Simulation summary

## potassium hexaiodorhenate (P2₁/c)
r2SCAN+rVV10 results
hole mass (along b): 2.0 m_e
hole mass (along a): 2.4 m_e
hole mass (normal to the ab plane): 40 m_e